Simulation summary

At the PBEsol on HSE06 geometries level, the (La_{Al}–Si_{Al}) defect complex in alpha-Al2O3 (spin-1/2 center with charge 0 and roughly C1 symmetry) (remark: this charge is never the stable one) shows a total spin population on the Al atoms of 0.04 electrons, a total spin population on the La atoms of 0.05 electrons, a total spin population on the O atoms of 0.45 electrons and a total spin population on the Si atoms of 0.46 electrons.
At the HSE06 level, the (Mg_{Al}–Zr_{Al}) defect complex in 2H-AlN (q = -1, S = 1/2, approximate Cs symmetry) shows a total spin population on the Al atoms of 0.15 electrons, a total spin population on the Mg atoms of 0.02 electrons, a total spin population on the N atoms of 0.21 electrons and a total spin population on the Zr atoms of 0.62 electrons.